We ran r2SCAN+rVV10 on Au8O3S (space group P-42m) (+1.6% biaxial strain in the (001) plane) and found that its calculated smallest direct gap is 0.762 eV. We ran LDA on HfSiO4 (space group Cmmm) (on the lattice of TiSiO4) and found that its calculated smallest direct gap is 1.593 eV. When PbBrI (space group F-43m) (at 4 GPa) is calculated with HSE06, the calculated smallest direct gap is 3.413 eV. When Cs2Li2SiO4 (space group P-1) (-2.4% biaxial strain in the (100) plane) is calculated with HSE06@PBE, the calculated smallest direct gap is 5.792 eV.